r2SCAN+rVV10 on rev-vdW-DF2 geometries predicts that an ordered monolayer of the carboxylic acid C7H5F9O2 (R-COOH → RCOO* + ½ H2, R = 1H,1H,2H,2H-perfluorohexyl) on bare Co(0001) (3.17 molecules per nm², 1 per cell) (remark: this kind of calculation missed its lab check; such changes were mostly too negative) has a work function shift ΔΦ on coating of -0.31 eV.
BEEF-vdW on rev-vdW-DF2 geometries predicts that an ordered monolayer of the alcohol C18H38O (R-OH → RO* + ½ H2, R = octadecyl) on adsorbate-free Al(111) surface (4.84 molecules per nm², 1 per cell) (remark: this kind of calculation missed its lab check; such changes were mostly too negative; a thicker slab binds a little more weakly) has a work function shift ΔΦ on coating of -1.64 eV.
BEEF-vdW on rev-vdW-DF2 geometries gives an ordered monolayer of the alkene C10H20 (Si-H* + R-CH=CH2 → Si-CH2CH2R*, R = octyl) on Si(110), with one H on each top Si atom (4.79 molecules per nm², 2 per cell) (remark: this kind of calculation missed its lab check; such changes were mostly too negative) a vacuum level shift ΔE_vac on coating, excluding band bending of -0.73 eV.
r2SCAN+rVV10 on rev-vdW-DF2 geometries predicts that an ordered monolayer of the sulfonic acid C10H5F17O3S (R-SO3H → RSO3* + H*, R = 1H,1H,2H,2H-perfluorodecyl, H* on a surface anion) on adsorbate-free anatase TiO2(101) (2.58 molecules per nm², 1 per cell) (remark: this kind of calculation missed its lab check; such changes were mostly too negative) has a vacuum level shift ΔE_vac on coating, excluding band bending of 0.10 eV.
r2SCAN+rVV10 on rev-vdW-DF2 geometries gives an ordered monolayer of the alkyne C20H38 (R-C≡CH → RCC* + ½ H2, R = octadecyl) on adsorbate-free Ta(110) surface (5.21 molecules per nm², 2 per cell) (remark: this kind of calculation missed its lab check; such changes were mostly too negative) a work function shift ΔΦ on coating of -1.05 eV.
r2SCAN+rVV10 on rev-vdW-DF2 geometries gives an ordered monolayer of the amine C6H7N (R-NH2 → RNH2*, R = phenyl) on adsorbate-free Re(0001) surface (4.36 molecules per nm², 2 per cell) (remark: this kind of calculation missed its lab check; such changes were mostly too negative; not every molecule is bonded to the surface) a work function shift ΔΦ on coating of -1.88 eV.
rev-vdW-DF2 predicts that an ordered monolayer of the phosphonic acid C18H39O3P (R-PO(OH)2 → RPO3H* + ½ H2, R = octadecyl) on adsorbate-free Rh(111) surface (4.02 molecules per nm², 1 per cell) (remark: this kind of calculation missed its lab check; such changes were mostly too negative) has a work function shift ΔΦ on coating of -1.83 eV.
BEEF-vdW on rev-vdW-DF2 geometries gives an ordered monolayer of the thiol C12H10S (R-SH → RS* + H*, R = biphenyl-4-yl, H* on a surface anion) on bare rutile SnO2(110) (2.33 molecules per nm², 1 per cell) (remark: this kind of calculation missed its lab check; sensitive to the slab's thickness; such changes were mostly too negative) a vacuum level shift ΔE_vac on coating, excluding band bending of -1.46 eV.
BEEF-vdW on rev-vdW-DF2 geometries gives an ordered monolayer of the alcohol C10H5F17O (R-OH → RO* + H*, R = 1H,1H,2H,2H-perfluorodecyl, H* on a surface anion) on bare tetragonal SrTiO3(001), SrO-ended (3.3 molecules per nm², 1 per cell) (remark: this kind of calculation missed its lab check; such changes were mostly too negative) a vacuum level shift ΔE_vac on coating, excluding band bending of 2.43 eV.
r2SCAN+rVV10 on rev-vdW-DF2 geometries gives an ordered monolayer of the alcohol C12H26O (R-OH → RO* + H*, R = dodecyl, H* on a surface anion) on pristine (110) surface of rutile GeO2 (3.74 molecules per nm², 2 per cell) (remark: this kind of calculation missed its lab check; sensitive to the slab's thickness; such changes were mostly too negative; protons moved, so the layer isn't quite the equation's product) a vacuum level shift ΔE_vac on coating, excluding band bending of -2.34 eV.
BEEF-vdW on rev-vdW-DF2 geometries gives an ordered monolayer of the carboxylic acid C7H6O2 (R-COOH → RCOO* + H*, R = phenyl, H* on a surface anion) on uncovered (0001) surface of the hexagonal phase of La2O3 (3.74 molecules per nm², 2 per cell) (remark: this kind of calculation missed its lab check; such changes were mostly too negative; includes a rearrangement of the surface) a vacuum level shift ΔE_vac on coating, excluding band bending of -1.16 eV.
r2SCAN+rVV10 on rev-vdW-DF2 geometries gives an ordered monolayer of the thiol C6H6S (R-SH → RS* + ½ H2, R = phenyl) on bare CoSi2(111), ending in a Si-Co-Si trilayer (4.1 molecules per nm², 2 per cell) (remark: this kind of calculation missed its lab check; such changes were mostly too negative) a work function shift ΔΦ on coating of -1.91 eV.
r2SCAN+rVV10 on rev-vdW-DF2 geometries predicts that an ordered monolayer of the sulfonic acid C6H6O3S (R-SO3H → RSO3* + ½ H2, R = phenyl) on bare RuAl(110) (3.19 molecules per nm², 2 per cell) (remark: this kind of calculation missed its lab check; r2SCAN+rVV10's magnetism here may be an artefact; such changes were mostly too negative; a ring has leant over, and binds through its carbons) has a work function shift ΔΦ on coating of -1.44 eV.
rev-vdW-DF2 predicts that an ordered monolayer of the sulfonic acid C4H10O3S (R-SO3H → RSO3* + H*, R = butyl, H* on a surface anion) on bare RuO2(110) (3.4 molecules per nm², 2 per cell) (remark: this kind of calculation missed its lab check; r2SCAN+rVV10's magnetism here may be an artefact; such changes were mostly too negative; without spin, though the layer may be magnetic) has a work function shift ΔΦ on coating of 0.02 eV.
r2SCAN+rVV10 on rev-vdW-DF2 geometries predicts that an ordered monolayer of the carboxylic acid C12H24O3 (R-COOH → RCOO* + H*, R = 11-hydroxyundecyl, H* on a surface anion) on bare ZnO(10-10) in the wurtzite structure (4.47 molecules per nm², 3 per cell) (remark: this kind of calculation missed its lab check; such changes were mostly too negative) has a vacuum level shift ΔE_vac on coating, excluding band bending of -0.83 eV.
r2SCAN+rVV10 on rev-vdW-DF2 geometries gives an ordered monolayer of the amine C6H7N (R-NH2 → RNH2*, R = phenyl) on bare ZrN(100) surface (3.18 molecules per nm², 1 per cell) (remark: this kind of calculation missed its lab check; such changes were mostly too negative) a work function shift ΔΦ on coating of -0.37 eV.
BEEF-vdW on rev-vdW-DF2 geometries gives an ordered monolayer of the alcohol C18H38O (R-OH → RO* + ½ H2, R = octadecyl) on bare TiN(100) (4.48 molecules per nm², 2 per cell) (remark: this kind of calculation missed its lab check; such changes were mostly too negative) a work function shift ΔΦ on coating of 0.21 eV.
BEEF-vdW on rev-vdW-DF2 geometries gives an ordered monolayer of the carboxylic acid C7H5F9O2 (R-COOH → RCOO* + ½ H2, R = 1H,1H,2H,2H-perfluorohexyl) on adsorbate-free Pt(111) surface (3.75 molecules per nm², 1 per cell) (remark: this kind of calculation missed its lab check; such changes were mostly too negative) a work function shift ΔΦ on coating of 0.22 eV.
optB88-vdW on rev-vdW-DF2 geometries predicts that an ordered monolayer of the carboxylic acid C8H8O2 (R-COOH → RCOO* + ½ H2, R = benzyl) on bare Cu(111) (3.64 molecules per nm², 1 per cell) (remark: this kind of calculation missed its lab check; such changes were mostly too negative; noisy by about 0.05 eV) has a work function shift ΔΦ on coating of -0.61 eV.
rev-vdW-DF2 predicts that an ordered monolayer of the alkene C8H8 (C-H* + R-CH=CH2 → C-CH2CH2R*, R = phenyl) on H-terminated diamond(111), with one H on each top C atom (5.21 molecules per nm², 2 per cell) (remark: this kind of calculation missed its lab check; such changes were mostly too negative) has a vacuum level shift ΔE_vac on coating, excluding band bending of -0.31 eV.
optB88-vdW on rev-vdW-DF2 geometries gives an ordered monolayer of the thiol C8H18S (R-SH → RS* + ½ H2, R = octyl) on unpassivated tetragonal W2N(001) slab with the β-Mo2N structure (5.46 molecules per nm², 1 per cell) (remark: this kind of calculation missed its lab check; such changes were mostly too negative; noisy by about 0.05 eV) a work function shift ΔΦ on coating of -0.86 eV.
optB88-vdW on rev-vdW-DF2 geometries predicts that an ordered monolayer of the amine C12H27N (R-NH2 → RNH2*, R = dodecyl) on bare MgO(100) surface (4.55 molecules per nm², 2 per cell) (remark: this kind of calculation missed its lab check; such changes were mostly too negative) has a vacuum level shift ΔE_vac on coating, excluding band bending of -1.51 eV.
rev-vdW-DF2 gives an ordered monolayer of the amine C18H39N (R-NH2 → RNH2*, R = octadecyl) on adsorbate-free Ti(0001) surface (4.49 molecules per nm², 1 per cell) (remark: this kind of calculation missed its lab check; r2SCAN+rVV10's magnetism here may be an artefact; such changes were mostly too negative; without spin, though the layer may be magnetic) a work function shift ΔΦ on coating of -2.70 eV.
rev-vdW-DF2 gives an ordered monolayer of the silanetriol C4H12O3Si (O-H* + R-Si(OH)3 → O-Si(OH)2R* + H2O, R = butyl) on hydroxylated monoclinic HfO2(-111) with 2.3 terminal and 2.3 bridging OH per nm² (4.58 molecules per nm², 2 per cell) (remark: this kind of calculation missed its lab check; such changes were mostly too negative; the silanes aren't cross-linked) a vacuum level shift ΔE_vac on coating, excluding band bending of -1.01 eV.